{"formula": "Mg5S3SeTe", "sg": "Imm2", "case": "at 1 GPa", "xc": "DFT (PBEsol)", "frequency of the lowest Γ-point optical mode (negative values denote imaginary frequencies) [cm-1]": 42.62, "mean clamped-ion dielectric constant": 4.662, "orientationally averaged refractive index in the long-wavelength limit": 2.159}
{"formula": "Pd3Nb2O8 (palladium niobium oxide)", "sg": "P-1", "xc": "DFT (r2SCAN)", "enthalpy of formation [eV per atom]": -1.67}
{"formula": "CsBrF2", "sg": "P6_3/mmc", "xc": "hybrid DFT (HSE06)", "theoretical min. direct gap [eV]": 4.912}
{"formula": "ordered In0.8Al0.2P", "sg": "Imm2", "xc": "DFT (LDA)", "enthalpy of formation [eV per atom]": -0.29}
{"formula": "Zn3GaAlO6 (zinc gallium aluminum oxide)", "sg": "R3m", "xc": "DFT (PBEsol)", "direction-averaged hole mass m_h (harmonic mean) [m0]": 1.066, "shear modulus (VRH average) [GPa]": 49.82, "aggregate Young's modulus Y (VRH) [GPa]": 136.4, "C11 [GPa]": 242.9, "C12 [GPa]": 165.5}
{"formula": "Ga7P6Sb", "sg": "R3m", "xc": "DFT (PBEsol)", "frequency of the lowest Γ-point optical mode (negative values denote imaginary frequencies) [cm-1]": 34.86}
{"formula": "Ca4Zr3PbO12 (calcium zirconium lead oxide)", "sg": "Im-3m", "xc": "MACE-MPA-0 (machine-learned potential)", "shear modulus (VRH average) [GPa]": 70.92, "aggregate Young's modulus Y (VRH) [GPa]": 183.9, "C11 [GPa]": 298.1, "C12 [GPa]": 77.35, "C44 [GPa]": 52.35, "Poisson's ratio (Hill)": 0.297}
{"formula": "GaBr2I", "sg": "C2/m", "case": "under 4 GPa", "xc": "HSE06+D3", "theoretical min. direct gap [eV]": 3.853}
{"formula": "ordered Mg0.25Cd0.25Zn0.5Te", "sg": "R3m", "xc": "DFT (r2SCAN)", "frequency of the lowest Γ-point optical mode (negative values denote imaginary frequencies) [cm-1]": 27.61, "mean clamped-ion dielectric constant": 6.997, "orientationally averaged refractive index in the long-wavelength limit": 2.645}
{"formula": "Fr2RhF5", "sg": "P4/mmm", "case": "-1% biaxial strain in the (001) plane", "xc": "r²SCAN-L", "maximum site-projected spin moment [μB]": 0.000}
{"formula": "W3Ga intermetallic", "sg": "Pm-3n", "xc": "rSCAN", "volume [Å^3/atom]": 15.1}
{"formula": "ordered W0.25Mo0.75S1.5Te0.5", "sg": "P3m1", "xc": "rVV10", "frequency of the lowest Γ-point optical mode (negative values denote imaginary frequencies) [cm-1]": 16.75}
{"formula": "FeSi2 (iron silicide)", "sg": "Fm-3m", "case": "under biaxial strain of -0.5% in the (111) plane", "xc": "MACE-MPA-0 (machine-learned potential)", "remark": "without LO-TO splitting", "highest phonon wavenumber at q = 0 (without LO–TO splitting) [cm-1]": 279}
{"formula": "VTiSn2C4 (vanadium titanium tin carbide)", "sg": "P3m1", "xc": "DFT (r2SCAN)", "volume [Å^3/atom]": 14.2}
{"formula": "ThOF2", "sg": "Pmmn", "observed": "ThOF2 (phase not stated): formation enthalpy = -1665.2 kJ/mol (298 K)", "xc": "DFT (r2SCAN)", "enthalpy of formation [eV per atom]": -4.24}
{"formula": "ordered In0.75Al0.25P0.5Sb0.5", "sg": "Pmm2", "case": "constrained to the In3AlP2As2 lattice", "xc": "r²SCAN+SOC", "theoretical band gap [eV]": 0.73}